At the r2SCAN level, an In atom (with a share of the trapped electrons; neighbours O at 2.16, 2.17, 2.19 and 2.23 Å; nearest metal In at 2.81 Å; 1.52 Å from the defect) at an O vacancy (charge 0; the missing O was bonded to 3 In and 1 Zn; nearest metals In at 1.5 Å, In at 2.0 Å, In at 2.4 Å, Zn at 2.5 Å and Zn at 3.1 Å) in glassy InGaZnO<sub>4</sub> (remark: a learned potential made the glass) shows an increase in s-electron count within the atomic sphere relative to the same atom without the defect of 0.13.

According to r2SCAN, a Ga atom (with a share of the trapped electrons; neighbours O at 1.93, 1.99, 2.01 and 2.08 Å; nearest metal Zn at 2.39 Å; 2.26 Å from the defect) at an O vacancy holding one H (charge -1; as H on metal; the missing O was bonded to 1 Ga and 3 Zn; nearest metals Zn at 1.4 Å, Zn at 1.9 Å, Zn at 2.0 Å, Ga at 2.3 Å and Zn at 3.3 Å) in amorphous Ga-Zn oxide (Ga:Zn = 1:5) (remark: a learned potential made the glass; it may ionize in a larger cell; metals trap two of the electrons, and in HSE06 such forms are almost never as stable as charge +1) has an increase in s-electron count within the atomic sphere relative to the same atom without the defect of 0.09.

At the r2SCAN level, an In atom (with a share of the trapped electrons; neighbours O at 2.05, 2.15, 2.21 and 2.24 Å; nearest metal Ga at 2.60 Å; 4.67 Å from the defect) at an O vacancy holding one H (charge -1; as H on metal; the missing O was bonded to 2 In, 1 Ga and 1 Zn; nearest metals In at 2.0 Å, Zn at 2.0 Å, Ga at 2.5 Å, In at 2.6 Å and Zn at 3.1 Å) in amorphous indium gallium zinc oxide with an atomic ratio of In:Ga:Zn = 1:3:6 (remark: a learned potential made the glass; the structure isn't a minimum in HSE06; metals trap two of the electrons, and in HSE06 such forms are almost never as stable as charge +1; includes a lasting rearrangement of the glass) shows an increase in s-electron count within the atomic sphere relative to the same atom without the defect of 0.09.

According to r2SCAN, an In atom (with a share of the trapped electrons; neighbours O at 2.18, 2.21, 2.27 and 2.55 Å; nearest metal In at 2.73 Å; 3.71 Å from the defect) at an O vacancy holding one H (charge -1; as H on metal; the missing O was bonded to 3 In and 1 Zn; nearest metals Zn at 1.6 Å, In at 2.1 Å, In at 2.2 Å, In at 3.6 Å and In at 3.7 Å) in amorphous In-Ga-Zn oxide (In:Ga:Zn = 4:1:1) (remark: a learned potential made the glass; it may ionize in a larger cell; metals trap two of the electrons, and in HSE06 such forms are almost never as stable as charge +1; includes a lasting rearrangement of the glass) has an increase in s-electron count within the atomic sphere relative to the same atom without the defect of 0.24.

According to r2SCAN, an In atom (with a share of the trapped electrons; neighbours O at 2.15, 2.15, 2.22 and 2.28 Å; nearest metal Ga at 2.67 Å; 2.69 Å from the defect) at interstitial H (charge -1; as a hydroxyl; nearest metals Ga at 2.4 Å, In at 2.4 Å, In at 2.7 Å, Ga at 2.9 Å and In at 2.9 Å) in amorphous indium gallium zinc oxide with an atomic ratio of In:Ga:Zn = 5:1:3 (remark: a learned potential made the glass; the structure isn't a minimum in HSE06; metals trap two of the electrons, and in HSE06 such forms are almost never as stable as charge +1; includes a lasting rearrangement of the glass) has an increase in s-electron count within the atomic sphere relative to the same atom without the defect of 0.13.

According to r2SCAN, an In atom (with a share of the trapped electrons; neighbours O at 2.05, 2.13, 2.23 and 2.33 Å; nearest metal In at 2.72 Å; 5.37 Å from the defect) at interstitial H (charge -1; as a hydroxyl; nearest metals Zn at 2.5 Å, Zn at 2.6 Å, Ga at 2.7 Å, In at 2.8 Å and Ga at 3.0 Å) in amorphous indium gallium zinc oxide with an atomic ratio of In:Ga:Zn = 2:1:1 (remark: a learned potential made the glass; the structure isn't a minimum in HSE06; metals trap two of the electrons, and in HSE06 such forms are almost never as stable as charge +1; includes a lasting rearrangement of the glass) has an increase in s-electron count within the atomic sphere relative to the same atom without the defect of 0.08.

According to r2SCAN, an In atom (with a share of the trapped electrons; neighbours O at 2.10, 2.10, 2.19 and 2.21 Å; nearest metal In at 2.78 Å; 2.6 Å from the defect) at an O vacancy holding one H (charge -1; as H on metal; the missing O was bonded to 3 In and 1 Zn; nearest metals Zn at 1.9 Å, In at 2.2 Å, In at 2.6 Å, In at 3.1 Å and Zn at 3.7 Å) in amorphous In-Ga-Zn oxide (In:Ga:Zn = 1:1:2) (remark: a learned potential made the glass; metals trap two of the electrons, and in HSE06 such forms are almost never as stable as charge +1; includes a lasting rearrangement of the glass) has an increase in s-electron count within the atomic sphere relative to the same atom without the defect of 0.05.

At the r2SCAN level, an In atom (with a share of the trapped electrons; neighbours O at 2.27, 2.28, 2.51 and 2.64 Å; nearest metal In at 2.96 Å; 1.62 Å from the defect) at an O vacancy (charge 0; the missing O was bonded to 2 In and 1 Zn; nearest metals In at 1.6 Å, In at 2.3 Å, Ga at 2.8 Å, Zn at 2.9 Å and Ga at 3.4 Å) in amorphous indium gallium zinc oxide with an atomic ratio of In:Ga:Zn = 3:2:1 (remark: a learned potential made the glass) shows an increase in s-electron count within the atomic sphere relative to the same atom without the defect of 0.29.

At the r2SCAN level, an In atom (with a share of the trapped electrons; neighbours O at 2.14, 2.21 and 2.26 Å; nearest metal Ga at 3.13 Å; 1.3 Å from the defect) at an O vacancy (charge 0; the missing O was bonded to 2 In and 1 Zn; nearest metals In at 1.3 Å, In at 2.2 Å, Zn at 2.8 Å, Ga at 3.2 Å and In at 3.5 Å) in amorphous indium gallium zinc oxide with an atomic ratio of In:Ga:Zn = 3:1:1 (remark: a learned potential made the glass; includes a lasting rearrangement of the glass) shows an increase in s-electron count within the atomic sphere relative to the same atom without the defect of 0.25.

At the r2SCAN level, a Zn atom (with a share of the trapped electrons; neighbours O at 1.92, 2.03 and 2.11 Å; nearest metal In at 2.56 Å; 1.76 Å from the defect) at an O vacancy holding one H (charge -1; as H on metal; the missing O was bonded to 2 In and 2 Zn; nearest metals Zn at 1.8 Å, In at 2.0 Å, Zn at 2.3 Å, In at 2.7 Å and In at 3.7 Å) in amorphous indium gallium zinc oxide with an atomic ratio of In:Ga:Zn = 5:1:6 (remark: a learned potential made the glass; it may ionize in a larger cell; metals trap two of the electrons, and in HSE06 such forms are almost never as stable as charge +1) shows an increase in s-electron count within the atomic sphere relative to the same atom without the defect of 0.08.

According to r2SCAN, an In atom (with a share of the trapped electrons; neighbours O at 2.02, 2.16, 2.38 and 2.53 Å; nearest metal In at 2.94 Å; 1.75 Å from the defect) at an O vacancy (charge 0; the missing O was bonded to 4 In; nearest metals In at 1.7 Å, In at 2.1 Å, In at 2.5 Å, In at 2.6 Å and Ga at 3.8 Å) in non-crystalline In-Ga oxide of metal composition In:Ga = 1:1 (remark: a learned potential made the glass; includes a lasting rearrangement of the glass) has an increase in s-electron count within the atomic sphere relative to the same atom without the defect of 0.10.

At the r2SCAN level, a Ga atom (with a share of the trapped electrons; neighbours O at 1.95, 2.03 and 2.03 Å; nearest metal Zn at 2.50 Å; 2.89 Å from the defect) at interstitial H (charge -1; as a hydroxyl; nearest metals Zn at 2.5 Å, In at 2.7 Å, In at 2.8 Å, Ga at 2.9 Å and Zn at 2.9 Å) in amorphous indium gallium zinc oxide with an atomic ratio of In:Ga:Zn = 2:2:1 (remark: a learned potential made the glass; it may ionize in a larger cell; metals trap two of the electrons, and in HSE06 such forms are almost never as stable as charge +1; includes a lasting rearrangement of the glass) shows an increase in s-electron count within the atomic sphere relative to the same atom without the defect of 0.17.

At the r2SCAN level, an In atom (with a share of the trapped electrons; neighbours O at 2.12, 2.13, 2.13 and 2.14 Å; nearest metal In at 2.89 Å; 2.88 Å from the defect) at interstitial H (charge -1; as a hydroxyl; nearest metals Zn at 2.4 Å, Zn at 2.4 Å, Ga at 2.5 Å, Zn at 2.6 Å and Ga at 2.8 Å) in amorphous indium gallium zinc oxide with an atomic ratio of In:Ga:Zn = 4:2:3 (remark: a learned potential made the glass; it may ionize in a larger cell; metals trap two of the electrons, and in HSE06 such forms are almost never as stable as charge +1) shows an increase in s-electron count within the atomic sphere relative to the same atom without the defect of 0.06.

At the r2SCAN level, a Ga atom (with a share of the trapped electrons; neighbours O at 1.84, 1.90 and 1.92 Å; nearest metal In at 2.67 Å; 1.55 Å from the defect) at an O vacancy holding one H (charge -1; as H on metal; the missing O was bonded to 2 In and 1 Ga; nearest metals Ga at 1.6 Å, In at 1.9 Å, In at 2.3 Å, In at 3.2 Å and Zn at 3.3 Å) in amorphous indium gallium zinc oxide with an atomic ratio of In:Ga:Zn = 1:2:1 (remark: a learned potential made the glass; metals trap two of the electrons, and in HSE06 such forms are almost never as stable as charge +1) shows an increase in s-electron count within the atomic sphere relative to the same atom without the defect of 0.08.

At the r2SCAN level, an In atom (with a share of the trapped electrons; neighbours O at 2.28, 2.31, 2.48 and 2.55 Å; nearest metal Zn at 3.18 Å; 3.47 Å from the defect) at interstitial H (charge -1; as a hydroxyl; nearest metals Zn at 2.2 Å, Ga at 2.5 Å, Ga at 2.7 Å, In at 2.8 Å and Ga at 3.0 Å) in amorphous indium gallium zinc oxide with an atomic ratio of In:Ga:Zn = 1:3:2 (remark: a learned potential made the glass; it may ionize in a larger cell; metals trap two of the electrons, and in HSE06 such forms are almost never as stable as charge +1; includes a lasting rearrangement of the glass) shows an increase in s-electron count within the atomic sphere relative to the same atom without the defect of 0.35.

According to r2SCAN, a Zn atom (with a share of the trapped electrons; neighbours O at 1.96, 2.07 and 2.13 Å; nearest metal Zn at 2.36 Å; 4.11 Å from the defect) at interstitial H (charge -1; as a hydroxyl; nearest metals Zn at 2.4 Å, Ga at 2.4 Å, Zn at 2.4 Å, Zn at 2.7 Å and Zn at 2.7 Å) in amorphous Ga-Zn oxide (Ga:Zn = 1:2) (remark: a learned potential made the glass; metals trap two of the electrons, and in HSE06 such forms are almost never as stable as charge +1) has an increase in s-electron count within the atomic sphere relative to the same atom without the defect of 0.08.